Computed values

compound  space group  system  functional  remark  result
fcc Ir  Fm-3m  neutral O interstitial, 27-atom cell  GGA-PBEsol  -  greatest distance moved by any host atom 0.234 Å
Y2Sc2AlGaN6  C2, No. 5  -  vdW-DF-C09  -  CBM effective mass 0.32 m_0
B20 CoSi  -  V_Si (q = 0), 32-site supercell, μ_Co at the Co-rich limit  MACE-MPA-0 (machine-learned potential)  -  ΔEf 0.63 eV
W2MoS5Se  Cm, No. 8  -  DFT-LDA  -  hole conductivity effective mass (directional harmonic mean) 0.789 m_0
PbSiC2  P3m1  neutral Li interstitial, 36-atom cell  GGA-PBEsol  doubtful  net spin magnetisation per cell 0.174 μB; largest atomic spin magnetic moment 0.008 μB
HfNi3  P63/mmc  (0001) surface, 6.4 Å film  GGA-PBEsol  doubtful  density of electronic states g(E) within roughly 0.2 eV on either side of the Fermi level 0.799 states/eV per atom
Cd2SeS  P-4m2  neutral Cd vacancy (next to 4 Se), 24-atom cell  MS2  doubtful  net spin magnetisation per cell 0.283 μB; largest atomic spin magnetic moment 0.048 μB
TiSiC2  R3m, No. 160  B_C (next to 1 Si and 3 Ti), 1 in every 14 substituted  GGA-PBEsol  doubtful  net spin magnetisation per cell 1 μB